Formula, Space group, Case, Theory, Closest P-Si contact [Å], Closest P-V contact [Å], d(P–V_Si) with the vacancy at the nearest ideal Si site [Å]
VSi2, P6222, "P trapped at a vacancy of V, P next to 8 Si and 4 V, one Si atom moved from its own site to a site of V", r2SCAN, 2.36, 2.47, 0.26